r2SCAN on HSE06 geometries predicts that a Re interstitial defect (Re$_{i}$) in Si (charge 0, spin 1/2, about D2 symmetry, nucleus: Si with 4 Si at 2.32 to 2.39 Å and 1 Re at 2.45 Å, 2.45 Å from the atom with the most spin, mean of 4 alike) (remark: sensitive to the k-mesh; the isotropic part lacks core polarization) has an isotropic ²⁹Si hyperfine parameter A$_{iso}$ of -14.9 MHz and a silicon-29 dipolar hyperfine coupling constant (A∥ − A$_{iso}$)/2 of -9.88 MHz.